Relaxed structures from a DFT study of an O vacancy near the interface of amorphous HfO2 on amorphous SiO2

They can include metastable forms and reference structures, such as a clean host or a free molecule. Learned potentials proposed many of the starting structures, and made any amorphous part.

A reaction's end (HHf40O149Si35, charge +1), relaxed in r2SCAN:
225
Lattice="11 0 0 0 11 0 0 0 24.3671" pbc="T T T"
O 6.995 3.697 0.063
Hf 8.027 7.355 0.144
Si 7.955 2.386 0.172
Hf 3.28 10.749 0.231
O 1.121 3.237 0.515
O 0.813 8.591 0.551
O 6.997 1.277 0.939
Hf 4.352 7.587 0.862
O 9.246 2.816 1.098
Hf 10.527 4.64 1.139
O 1.508 0.147 1.214
O 6.254 8.038 1.222
Hf 10.7 10.239 1.213
O 9.065 8.719 1.39
O 8.713 5.841 1.512
Hf 7.233 10.098 1.48
O 3.492 9.306 1.863
O 9.034 0.163 1.977
O 3.805 0.975 1.989
Hf 1.909 1.993 1.979
O 0.678 5.808 2.277
O 4.392 3.594 2.503
O 3.476 6.742 2.452
Hf 5.592 2.034 2.661
O 5.826 10.794 2.892
O 0.232 9.182 2.992
Hf 9.176 1.874 3.089
O 7.359 3.02 3.059
O 9.84 4.111 3.233
Hf 1.661 7.641 3.192
Hf 7.931 4.989 3.289
O 7.559 9.134 3.283
Hf 9.367 8.307 3.43
O 1.519 3.276 3.467
Hf 3.814 10.439 3.486
Hf 4.104 5.173 3.688
O 6.059 5.629 3.715
H 1.353 10.928 3.841
O 2.097 0.572 3.882
Hf 0.412 5 4.311
O 8.168 0.598 4.365
O 8.437 6.688 4.371
O 10.969 7.12 4.38
O 2.792 8.754 4.433
O 5.054 1.642 4.534
O 2.224 5.974 4.548
Hf 6.707 10.058 4.864
Hf 1.057 2.033 5.11
O 10.007 2.316 5.151
O 4.729 10.156 5.226
O 3.928 3.938 5.325
O 9.279 9.116 5.312
O 7.679 4.447 5.473
O 6.193 8.165 5.49
O 4.487 6.333 5.608
O 0.278 0.154 5.76
O 1.298 3.926 5.824
Hf 6.554 6.224 5.795
O 10.208 5.3 6.003
Hf 9.202 0.323 6.096
Hf 4.132 8.386 6.15
Hf 9.848 7.291 6.209
Hf 4.444 2.245 6.36
O 2.447 1.666 6.604
Hf 9.115 3.623 6.614
Hf 2.783 5.188 6.584
O 7.294 10.655 6.699
O 8.388 1.838 7.145
O 8.099 6.817 7.097
O 0.477 8.024 7.126
O 2.773 9.745 7.345
Hf 0.807 10.059 7.326
O 4.893 0.588 7.526
O 3.161 7.043 7.465
O 5.946 2.913 7.581
O 9.77 10.32 7.798
O 3.445 3.701 7.926
O 5.091 8.767 7.901
O 0.008 3.068 7.96
O 1.281 5.502 8.037
O 5.876 5.794 8.039
Hf 6.768 1.004 8.234
Hf 1.839 2.268 8.53
O 8.809 4.266 8.497
O 0.866 0.509 8.727
Hf 1.683 7.404 8.811
Hf 4.037 10.352 8.947
Hf 7.824 6.074 8.989
Hf 5.128 4.028 9.241
Hf 10.839 4.641 9.237
O 9.831 6.51 9.25
Hf 4.91 7.386 9.344
O 3.338 1.288 9.49
O 0.442 8.963 9.552
O 6.102 10.476 9.593
O 8.438 1.166 9.651
O 3.192 8.499 9.663
O 6.944 7.636 9.803
Hf 10.06 10.854 9.765
O 3.821 5.79 9.913
O 5.975 2.231 10.039
O 6.875 4.666 10.199
O 1.39 3.529 10.258
O 1.092 6.275 10.51
Hf 7.976 2.949 10.594
O 9.066 9.293 10.662
O 9.849 3.725 10.894
Hf 10.423 7.707 10.89
O 3.995 3.648 11.002
Hf 7.053 9.379 11.009
O 10.813 0.916 11.193
O 5.125 8.339 11.283
O 3.893 10.591 11.251
Hf 4.188 1.675 11.393
Hf 2.609 5.078 11.466
Hf 0.273 2.638 11.915
O 8.971 6.658 11.853
Si 4.178 9.311 12.199
O 7.357 10.925 12.159
O 2.367 1.898 12.332
O 7.841 2.474 12.453
O 0.359 7.922 12.571
O 5.425 1.577 12.898
O 1.064 4.372 12.969
O 3.506 5.928 12.999
O 7.269 8.221 12.966
O 2.926 8.703 13.012
Si 6.993 1.214 13.053
Si 8.396 7.052 13.292
O 5.227 9.75 13.392
Si 1.859 1.446 13.846
O 0.337 1.949 13.795
O 1.981 10.874 13.992
O 7.708 5.841 14.102
Si 0.063 7.63 14.124
Si 6.177 8.683 14.145
O 9.679 4.187 14.251
O 9.454 7.782 14.286
Si 0.274 4.592 14.429
Si 4.341 6.054 14.375
O 5.379 7.321 14.412
Si 2.305 9.365 14.374
O 7.417 0.941 14.583
O 5.077 4.62 14.591
O 0.466 6.173 14.651
O 2.822 2.182 14.888
O 0.96 8.685 14.94
Si 8.411 4.772 15.11
O 7.061 9.399 15.291
O 3.4 9.312 15.558
O 7.241 3.807 15.715
Si 7.672 10.87 15.743
O 0.727 3.915 15.822
O 3.494 6.306 15.752
Si 5.626 3.912 15.953
O 9.229 10.935 16.209
O 4.975 2.454 16.262
Si 3.423 2.013 16.379
O 9.1 5.506 16.371
O 0.333 1.454 16.832
O 3.121 0.527 16.906
Si 3.375 9.953 17.041
O 6.861 0.285 17.068
Si 0.923 2.965 17.113
O 5.096 4.824 17.206
Si 4.238 6.215 17.201
Si 10.034 0.665 17.422
O 2.527 2.943 17.362
O 5.373 7.344 17.442
O 4.792 9.825 17.722
Si 8.956 5.724 17.957
O 2.371 9.105 17.979
O 9.182 1.799 18.24
Si 6.187 10.38 18.201
O 7.671 6.573 18.296
O 3.136 6.513 18.352
O 0.192 3.471 18.475
O 10.253 6.52 18.477
O 10.386 10.551 18.548
Si 6.471 7.538 18.615
O 7.042 9.054 18.57
O 8.734 4.325 18.724
Si 2.607 7.9 19.047
Si 9.714 3.103 19.055
O 5.982 0.278 19.507
O 1.226 7.597 19.762
Si 10.682 7.216 19.861
O 5.899 7.145 20.085
Si 9.903 10.184 20.052
O 3.639 8.411 20.209
O 9.857 8.577 20.187
O 8.45 10.787 20.418
Si 7.04 0.525 20.679
O 9.683 2.89 20.678
O 7.214 2.114 20.803
O 10.446 6.162 21.081
Si 4.71 7.575 21.093
O 10.963 10.851 21.093
Si 8.365 2.879 21.628
O 3.914 6.294 21.691
O 7.811 4.348 22.01
O 6.363 10.978 22.033
O 5.391 8.503 22.269
Si 0.423 0.288 22.564
O 0.968 1.834 22.559
O 5.187 4.235 22.632
Si 10.638 6.577 22.636
O 1.028 7.48 22.583
O 2.579 4.093 22.765
Si 3.856 5.141 22.845
O 8.543 2.072 23.048
Si 6.126 9.748 23.011
O 1.718 10.248 22.959
Si 6.668 4.64 23.132
O 9.411 7.465 23.146
Si 1.937 2.781 23.47
Si 1.599 8.628 23.526
O 6.75 6.17 23.574
O 10.734 5.335 23.684
O 10.384 10.952 23.73
O 3.192 8.614 23.847
O 7.491 9.354 23.804
O 3.028 1.753 24.102
O 3.908 5.915 24.257
O 5.245 10.304 24.284

A reaction's end (HHf40O149Si35, charge +1), relaxed in r2SCAN:
225
Lattice="11 0 0 0 11 0 0 0 24.3671" pbc="T T T"
O 7.033 3.676 0.067
Si 8.001 2.37 0.183
Hf 8.016 7.315 0.162
Hf 3.369 10.776 0.211
H 0.904 0.961 0.531
O 0.905 8.644 0.519
O 1.258 3.256 0.551
O 7.039 1.252 0.941
Hf 4.315 7.598 0.913
O 9.303 2.792 1.099
O 1.413 0.426 1.167
Hf 10.608 4.604 1.193
O 6.224 8.036 1.224
Hf 10.631 10.085 1.212
O 9.05 8.702 1.406
O 8.703 5.825 1.507
Hf 7.233 10.103 1.498
O 3.375 9.357 1.846
O 3.929 0.905 1.864
O 9.076 0.154 1.978
Hf 2.289 2.253 2.142
O 0.634 5.903 2.308
O 4.155 3.403 2.529
O 3.435 6.744 2.494
Hf 5.649 1.972 2.702
O 5.812 10.805 2.909
O 7.367 3.022 3.003
O 0.194 9.129 2.952
Hf 9.208 1.874 3.106
Hf 1.631 7.647 3.244
O 9.832 4.14 3.252
Hf 7.905 4.977 3.264
O 7.542 9.151 3.29
O 1.568 3.568 3.439
Hf 9.326 8.284 3.485
Hf 3.696 10.495 3.527
Hf 4.003 5.129 3.724
O 5.976 5.516 3.659
O 2.422 0.998 3.854
O 8.168 0.588 4.348
Hf 0.37 5.047 4.371
O 8.348 6.684 4.357
O 10.921 7.152 4.457
O 2.743 8.81 4.459
O 5.271 1.694 4.602
O 2.187 6.036 4.619
Hf 6.661 10.091 4.867
Hf 1.065 2.018 5.012
O 9.977 2.327 5.149
O 4.679 10.199 5.228
O 3.862 3.901 5.328
O 9.257 9.109 5.332
O 6.14 8.175 5.445
O 7.657 4.444 5.463
O 4.471 6.303 5.588
O 0.273 0.179 5.694
O 1.252 3.917 5.839
Hf 6.536 6.224 5.759
Hf 9.194 0.343 6.085
O 10.166 5.337 6.07
Hf 4.111 8.389 6.15
Hf 9.835 7.325 6.293
Hf 4.43 2.22 6.366
O 2.423 1.645 6.612
Hf 9.099 3.621 6.609
Hf 2.744 5.174 6.616
O 7.285 10.658 6.693
O 8.368 1.839 7.147
O 8.038 6.841 7.091
O 0.482 8.067 7.148
O 2.782 9.74 7.344
Hf 0.833 10.111 7.253
O 4.885 0.576 7.534
O 3.147 7.044 7.462
O 5.916 2.906 7.588
O 9.794 10.315 7.764
O 3.423 3.693 7.936
O 5.085 8.755 7.891
O 10.985 3.071 7.987
O 1.258 5.52 8.046
O 5.847 5.783 8.043
Hf 6.759 1 8.24
Hf 1.819 2.263 8.509
O 8.782 4.256 8.503
O 0.867 0.492 8.705
Hf 1.669 7.429 8.82
Hf 7.791 6.059 8.976
Hf 4.028 10.354 8.956
Hf 5.112 4.02 9.246
Hf 10.816 4.643 9.242
O 9.8 6.523 9.224
Hf 4.896 7.379 9.34
O 3.32 1.283 9.494
O 8.428 1.144 9.645
O 0.425 8.962 9.596
O 6.089 10.462 9.593
O 3.184 8.504 9.665
Hf 10.071 10.818 9.745
O 6.925 7.617 9.814
O 3.798 5.79 9.911
O 5.964 2.217 10.039
O 6.857 4.653 10.201
O 1.378 3.538 10.261
O 1.065 6.282 10.512
Hf 7.969 2.934 10.582
O 9.045 9.277 10.652
O 9.835 3.722 10.897
Hf 10.405 7.694 10.901
O 3.984 3.644 11.006
Hf 7.041 9.368 11.011
O 10.81 0.912 11.158
O 5.111 8.33 11.287
O 3.883 10.585 11.258
Hf 4.175 1.67 11.393
Hf 2.59 5.071 11.457
Hf 0.264 2.627 11.902
O 8.971 6.641 11.888
Si 4.169 9.304 12.204
O 7.344 10.911 12.163
O 2.356 1.886 12.332
O 7.836 2.459 12.444
O 0.341 7.952 12.579
O 5.416 1.572 12.897
Si 6.983 1.206 13.049
O 1.052 4.363 12.958
O 3.492 5.916 12.995
O 7.262 8.213 12.977
O 2.922 8.694 13.024
Si 8.394 7.054 13.32
O 5.218 9.746 13.396
Si 1.844 1.433 13.843
O 0.322 1.935 13.784
O 1.962 10.861 13.997
Si 0.055 7.638 14.129
Si 6.164 8.677 14.149
O 9.667 4.176 14.242
O 7.712 5.856 14.155
O 9.448 7.799 14.309
Si 0.262 4.588 14.412
Si 4.328 6.045 14.367
O 5.362 7.315 14.41
Si 2.303 9.357 14.386
O 7.407 0.936 14.582
O 5.075 4.615 14.588
O 0.447 6.17 14.631
O 2.809 2.164 14.889
O 0.967 8.668 14.961
Si 8.418 4.758 15.128
O 7.044 9.395 15.3
O 3.401 9.318 15.57
O 7.238 3.802 15.727
O 3.478 6.292 15.744
Si 7.658 10.867 15.744
O 0.728 3.913 15.802
Si 5.62 3.909 15.951
O 9.216 10.931 16.215
O 4.965 2.453 16.26
Si 3.413 2.008 16.378
O 9.147 5.443 16.398
O 0.323 1.458 16.822
O 3.112 0.527 16.924
O 6.848 0.286 17.07
Si 0.916 2.97 17.096
Si 3.368 9.952 17.055
O 5.092 4.824 17.203
Si 4.227 6.209 17.189
Si 10.031 0.664 17.417
O 2.518 2.945 17.356
O 5.352 7.353 17.419
O 4.779 9.831 17.753
Si 8.958 5.704 17.971
O 2.365 9.095 17.99
O 9.184 1.793 18.249
O 7.657 6.56 18.221
Si 6.186 10.375 18.205
O 3.133 6.5 18.349
O 0.181 3.483 18.456
O 10.234 6.514 18.522
O 10.406 10.549 18.54
Si 6.468 7.528 18.576
O 7.044 9.043 18.553
O 8.724 4.323 18.77
Si 2.612 7.885 19.05
Si 9.718 3.099 19.06
O 6.002 0.264 19.522
O 1.238 7.572 19.779
Si 10.691 7.205 19.897
O 5.912 7.118 20.048
Si 9.93 10.185 20.044
O 3.653 8.395 20.206
O 9.889 8.583 20.216
O 8.478 10.783 20.409
Si 7.074 0.526 20.675
O 9.724 2.873 20.684
O 7.253 2.113 20.795
O 10.454 6.165 21.13
Si 4.748 7.573 21.074
O 10.987 10.871 21.084
Si 8.406 2.863 21.633
O 3.965 6.308 21.716
O 7.848 4.33 22.015
O 6.43 10.994 22.049
O 5.462 8.518 22.213
Si 0.47 0.295 22.545
O 0.995 1.847 22.61
O 1.064 7.475 22.596
O 5.214 4.223 22.651
Si 10.676 6.562 22.686
O 2.616 4.122 22.758
Si 3.901 5.155 22.862
O 1.775 10.266 22.932
Si 6.179 9.741 22.991
O 8.581 2.053 23.053
Si 6.703 4.614 23.133
O 9.459 7.452 23.224
Si 2.014 2.801 23.477
O 6.776 6.152 23.549
Si 1.674 8.643 23.485
O 10.792 5.318 23.731
O 3.263 8.611 23.807
O 7.515 9.341 23.826
O 10.47 10.959 23.754
O 3.135 1.754 24.012
O 5.274 10.308 24.248
O 3.948 5.916 24.289

A reaction's end (HHf40O149Si35, charge +1), relaxed in r2SCAN:
225
Lattice="11 0 0 0 11 0 0 0 24.3671" pbc="T T T"
O 7.039 3.659 0.092
Hf 8.006 7.386 0.139
Si 8.026 2.364 0.186
Hf 3.257 10.762 0.289
O 0.838 8.67 0.526
O 1.155 3.332 0.571
Hf 4.318 7.616 0.926
O 7.105 1.224 0.961
O 9.322 2.813 1.099
Hf 10.499 4.66 1.094
O 6.226 8.074 1.244
Hf 10.8 10.285 1.243
O 1.516 0.345 1.368
O 9.041 8.75 1.398
O 8.684 5.844 1.476
Hf 7.288 10.097 1.515
O 3.972 0.899 1.904
O 3.379 9.316 1.906
O 9.181 0.195 2.062
Hf 2.301 2.187 2.06
O 0.583 5.949 2.22
H 1.858 4.773 2.263
O 4.376 3.38 2.508
O 3.435 6.74 2.507
Hf 5.726 1.936 2.723
O 5.811 10.756 2.918
O 7.44 3.012 3.024
O 2.061 4.132 2.982
O 0.216 9.156 2.977
Hf 9.246 1.924 3.151
O 9.84 4.164 3.237
Hf 7.904 5.001 3.238
Hf 1.659 7.702 3.257
O 7.574 9.169 3.322
Hf 9.364 8.319 3.439
Hf 3.697 10.528 3.537
O 6.009 5.541 3.636
Hf 4.02 5.083 3.674
O 2.517 1.148 3.925
Hf 0.382 5.056 4.288
O 8.38 6.688 4.338
O 8.154 0.607 4.365
O 10.925 7.134 4.408
O 2.726 8.847 4.493
O 5.359 1.648 4.642
O 2.173 6.085 4.66
Hf 6.644 10.117 4.858
Hf 1.06 1.846 5.144
O 9.983 2.236 5.17
O 4.66 10.202 5.242
O 3.913 3.893 5.31
O 9.294 9.094 5.339
O 7.672 4.44 5.447
O 6.135 8.184 5.437
O 1.323 3.811 5.557
O 4.482 6.296 5.566
Hf 6.545 6.232 5.713
O 0.28 0.066 5.768
O 10.221 5.278 6.006
Hf 9.178 0.284 6.101
Hf 4.114 8.383 6.142
Hf 9.842 7.281 6.233
Hf 4.464 2.209 6.359
Hf 9.103 3.593 6.581
Hf 2.774 5.173 6.553
O 2.469 1.627 6.667
O 7.275 10.639 6.701
O 8.059 6.804 7.06
O 0.486 7.986 7.134
O 8.382 1.815 7.159
O 2.758 9.713 7.381
Hf 0.79 10.01 7.383
O 4.896 0.569 7.549
O 3.197 7.001 7.464
O 5.937 2.897 7.589
O 9.75 10.303 7.821
O 0.045 3.067 7.899
O 3.438 3.694 7.919
O 5.089 8.753 7.887
O 1.281 5.473 7.978
O 5.857 5.775 8.045
Hf 6.768 0.99 8.245
Hf 1.847 2.237 8.543
O 8.815 4.244 8.467
O 0.838 0.499 8.754
Hf 1.711 7.367 8.803
Hf 7.81 6.046 8.95
Hf 4.043 10.33 8.961
Hf 5.115 4.017 9.228
Hf 10.838 4.618 9.2
O 9.824 6.495 9.205
Hf 4.921 7.363 9.327
O 3.341 1.26 9.506
O 0.461 8.933 9.528
O 6.115 10.45 9.596
O 8.436 1.164 9.664
O 3.204 8.471 9.669
O 6.957 7.613 9.789
Hf 10.04 10.862 9.784
O 3.806 5.783 9.909
O 5.972 2.216 10.044
O 1.381 3.515 10.25
O 6.874 4.652 10.186
O 1.08 6.237 10.471
Hf 7.968 2.946 10.601
O 9.077 9.272 10.658
O 9.849 3.711 10.869
Hf 10.424 7.681 10.859
O 3.994 3.635 10.998
Hf 7.061 9.35 11.009
O 10.803 0.899 11.225
O 5.139 8.317 11.28
O 3.91 10.573 11.255
Hf 4.198 1.662 11.396
Hf 2.61 5.06 11.459
O 8.981 6.639 11.843
Hf 0.271 2.633 11.912
Si 4.197 9.291 12.199
O 7.372 10.906 12.151
O 2.371 1.896 12.326
O 7.847 2.461 12.458
O 0.378 7.897 12.534
O 5.436 1.554 12.9
Si 7.005 1.192 13.05
O 1.068 4.367 12.957
O 3.514 5.916 12.986
O 7.28 8.203 12.965
O 2.943 8.691 13.014
Si 8.413 7.04 13.283
O 5.245 9.732 13.392
Si 1.871 1.448 13.843
O 0.349 1.949 13.798
O 2.011 10.877 13.989
O 7.727 5.837 14.106
Si 0.082 7.626 14.092
Si 6.193 8.665 14.148
O 9.69 4.177 14.242
O 9.474 7.783 14.262
Si 0.284 4.591 14.419
Si 4.345 6.042 14.364
O 5.389 7.305 14.414
Si 2.323 9.365 14.371
O 7.432 0.918 14.58
O 5.084 4.609 14.585
O 0.477 6.173 14.632
O 2.834 2.192 14.882
O 0.969 8.687 14.911
Si 8.427 4.761 15.109
O 7.078 9.381 15.296
O 3.41 9.307 15.563
O 7.25 3.806 15.716
O 3.487 6.294 15.735
Si 7.685 10.856 15.748
O 0.744 3.926 15.814
Si 5.632 3.912 15.951
O 9.239 10.935 16.226
O 4.979 2.457 16.27
Si 3.425 2.016 16.377
O 9.133 5.481 16.369
O 0.332 1.476 16.83
O 3.106 0.528 16.892
Si 3.376 9.957 17.043
O 6.87 0.276 17.069
Si 0.929 2.983 17.11
O 5.105 4.839 17.195
Si 4.221 6.213 17.189
Si 10.036 0.691 17.429
O 2.532 2.948 17.362
O 5.322 7.373 17.448
O 4.785 9.86 17.743
Si 8.946 5.745 17.944
O 2.378 9.096 17.977
O 9.18 1.834 18.234
O 7.627 6.57 18.206
Si 6.191 10.389 18.213
O 3.109 6.489 18.337
O 0.194 3.501 18.466
O 10.211 6.587 18.469
Si 6.448 7.537 18.6
O 7.027 9.051 18.585
O 10.407 10.6 18.571
O 8.741 4.365 18.748
Si 2.608 7.884 19.038
Si 9.718 3.133 19.055
O 6.001 0.299 19.513
O 1.223 7.597 19.755
Si 10.672 7.255 19.855
O 5.907 7.118 20.076
Si 9.923 10.233 20.074
O 3.646 8.377 20.202
O 9.88 8.627 20.209
O 8.464 10.821 20.43
Si 7.051 0.55 20.691
O 9.697 2.911 20.678
O 7.225 2.139 20.818
O 10.422 6.198 21.068
Si 4.732 7.568 21.095
O 10.975 10.906 21.121
Si 8.387 2.893 21.638
O 3.953 6.3 21.739
O 6.377 0.007 22.045
O 7.824 4.352 22.044
O 5.419 8.524 22.239
Si 0.439 0.337 22.593
O 0.991 1.878 22.611
Si 10.622 6.608 22.621
O 1.013 7.514 22.576
O 5.196 4.223 22.702
O 2.59 4.128 22.799
Si 3.878 5.155 22.898
O 8.59 2.072 23.049
Si 6.105 9.775 23.014
O 1.742 10.295 22.976
Si 6.686 4.62 23.178
O 9.4 7.491 23.152
Si 1.931 2.839 23.537
Si 1.619 8.659 23.502
O 10.718 5.346 23.644
O 6.753 6.153 23.612
O 7.462 9.38 23.828
O 10.412 10.989 23.765
O 3.201 8.606 23.85
O 3.03 1.837 24.21
O 5.186 10.33 24.25
O 3.92 5.924 24.32

A reaction's end (HHf40O149Si35, charge +1), relaxed in r2SCAN:
225
Lattice="11 0 0 0 11 0 0 0 24.3671" pbc="T T T"
O 7.073 3.673 0.113
Si 8.042 2.363 0.207
Hf 8.029 7.375 0.156
Hf 3.261 10.743 0.258
O 1.225 3.316 0.549
O 0.849 8.695 0.534
Hf 4.339 7.601 0.885
O 7.085 1.241 0.968
O 9.348 2.77 1.13
Hf 10.602 4.615 1.154
O 6.237 8.059 1.241
O 1.521 0.394 1.325
Hf 10.803 10.308 1.273
O 9.054 8.748 1.395
O 8.722 5.874 1.519
Hf 7.288 10.099 1.508
O 4.005 0.882 1.867
O 3.398 9.306 1.864
O 9.114 0.161 2.044
Hf 2.384 2.217 2.004
O 0.666 5.852 2.28
O 4.148 3.393 2.515
O 3.466 6.725 2.469
Hf 5.659 1.939 2.713
O 5.831 10.784 2.931
O 7.354 3.037 3.008
O 0.224 9.123 2.964
H 0.008 1.274 3.222
Hf 9.14 1.899 3.175
O 9.787 4.126 3.241
Hf 7.914 5.023 3.242
Hf 1.638 7.623 3.207
O 1.334 3.33 3.327
O 7.567 9.149 3.314
Hf 9.363 8.297 3.422
Hf 3.692 10.469 3.511
Hf 4.052 5.141 3.702
O 6.001 5.542 3.654
O 2.457 1.015 3.838
Hf 0.377 4.972 4.322
O 8.112 0.62 4.373
O 8.38 6.684 4.362
O 10.937 7.098 4.395
O 2.746 8.759 4.454
O 5.293 1.683 4.613
O 2.2 5.949 4.553
Hf 6.646 10.072 4.866
Hf 1.105 1.942 5.018
O 9.98 2.305 5.153
O 4.66 10.18 5.221
O 3.874 3.877 5.292
O 9.304 9.107 5.308
O 6.132 8.156 5.449
O 7.65 4.439 5.473
O 4.471 6.277 5.575
O 0.282 0.146 5.73
O 1.286 3.863 5.775
Hf 6.545 6.209 5.78
O 10.188 5.285 6.022
Hf 9.194 0.303 6.087
Hf 4.104 8.367 6.137
Hf 9.841 7.288 6.215
Hf 4.441 2.213 6.36
O 2.427 1.637 6.61
Hf 9.095 3.602 6.603
Hf 2.751 5.144 6.58
O 7.285 10.628 6.694
O 8.376 1.812 7.145
O 8.07 6.825 7.082
O 0.469 8.015 7.123
O 2.766 9.72 7.347
Hf 0.808 10.053 7.293
O 3.135 7.017 7.427
O 4.886 0.561 7.527
O 5.928 2.892 7.58
O 9.772 10.308 7.78
O 3.435 3.678 7.912
O 5.077 8.737 7.886
O 10.993 3.054 7.966
O 1.265 5.481 8.023
O 5.864 5.78 8.018
Hf 6.762 0.979 8.233
Hf 1.818 2.24 8.51
O 8.79 4.242 8.496
O 0.859 0.479 8.714
Hf 1.677 7.39 8.797
Hf 4.027 10.332 8.946
Hf 7.811 6.053 8.967
Hf 5.118 4.009 9.232
Hf 10.824 4.62 9.235
O 9.812 6.491 9.244
Hf 4.909 7.367 9.34
O 3.325 1.266 9.485
O 0.435 8.94 9.549
O 8.431 1.141 9.646
O 6.093 10.446 9.587
O 3.189 8.472 9.654
O 6.939 7.608 9.806
Hf 10.059 10.826 9.754
O 3.811 5.77 9.89
O 5.968 2.208 10.03
O 6.859 4.651 10.186
O 1.383 3.515 10.253
O 1.083 6.261 10.499
Hf 7.969 2.933 10.576
O 9.06 9.268 10.651
O 9.842 3.704 10.89
Hf 10.422 7.688 10.889
O 3.99 3.629 10.991
Hf 7.051 9.357 11.008
O 10.815 0.895 11.175
O 3.883 10.569 11.248
O 5.12 8.319 11.283
Hf 4.181 1.656 11.383
Hf 2.6 5.057 11.449
Hf 0.27 2.615 11.907
O 8.991 6.641 11.885
O 7.358 10.912 12.143
Si 4.18 9.296 12.201
O 2.366 1.882 12.329
O 7.834 2.462 12.437
O 0.363 7.952 12.563
O 5.421 1.557 12.887
Si 6.991 1.2 13.037
O 1.06 4.355 12.952
O 3.503 5.912 12.976
O 7.277 8.213 12.971
O 2.943 8.686 13.035
Si 8.413 7.058 13.316
O 5.236 9.745 13.384
Si 1.862 1.435 13.845
O 0.335 1.922 13.786
O 2.008 10.866 14.005
O 7.725 5.863 14.15
Si 0.075 7.644 14.116
Si 6.178 8.674 14.143
O 9.675 4.177 14.234
O 9.469 7.808 14.298
Si 0.269 4.591 14.407
Si 4.334 6.045 14.353
O 5.372 7.313 14.394
Si 2.33 9.358 14.396
O 7.427 0.926 14.565
O 5.079 4.616 14.578
O 0.461 6.173 14.615
O 2.815 2.189 14.886
O 0.984 8.674 14.951
Si 8.424 4.759 15.121
O 7.055 9.389 15.295
O 3.421 9.313 15.587
O 7.239 3.806 15.718
O 3.479 6.301 15.725
Si 7.653 10.868 15.743
O 0.73 3.92 15.799
Si 5.622 3.921 15.948
O 4.958 2.473 16.271
O 9.197 10.938 16.25
Si 3.408 2.023 16.381
O 9.154 5.441 16.391
O 0.303 1.476 16.833
O 3.103 0.534 16.903
O 6.8 0.299 17.036
Si 0.904 2.985 17.102
Si 3.363 9.963 17.069
O 5.103 4.855 17.19
Si 4.224 6.232 17.174
Si 10.013 0.688 17.443
O 2.506 2.95 17.362
O 5.331 7.392 17.409
O 4.75 9.862 17.815
Si 8.944 5.732 17.958
O 2.351 9.102 17.991
O 7.635 6.588 18.172
Si 6.176 10.409 18.208
O 9.16 1.828 18.257
O 3.124 6.51 18.331
O 0.165 3.511 18.453
O 10.211 6.561 18.499
O 7.04 9.076 18.539
Si 6.459 7.561 18.559
O 10.396 10.592 18.578
O 8.713 4.363 18.778
Si 2.604 7.888 19.047
Si 9.702 3.133 19.066
O 6.024 0.322 19.508
O 1.23 7.569 19.771
Si 10.678 7.229 19.881
O 5.917 7.151 20.037
Si 9.924 10.214 20.082
O 3.639 8.381 20.213
O 9.892 8.608 20.223
O 8.466 10.8 20.445
Si 7.063 0.547 20.699
O 9.711 2.907 20.689
O 7.244 2.133 20.843
O 10.438 6.169 21.097
Si 4.746 7.566 21.074
O 10.972 10.895 21.127
Si 8.407 2.888 21.657
O 3.992 6.272 21.696
O 6.372 10.992 22.039
O 7.853 4.352 22.06
O 5.434 8.502 22.236
Si 0.44 0.324 22.598
O 1.006 1.861 22.606
O 1.02 7.491 22.597
O 5.229 4.206 22.703
Si 10.635 6.577 22.652
O 2.619 4.112 22.751
Si 3.907 5.139 22.863
Si 6.119 9.757 23.007
O 1.745 10.283 22.963
O 8.609 2.071 23.071
Si 6.712 4.62 23.189
O 9.411 7.468 23.161
Si 1.977 2.821 23.497
Si 1.618 8.653 23.502
O 6.764 6.151 23.626
O 10.744 5.336 23.703
O 3.204 8.597 23.826
O 7.474 9.371 23.825
O 10.423 10.978 23.779
O 3.094 1.832 24.159
O 5.192 10.307 24.239
O 3.934 5.916 24.278
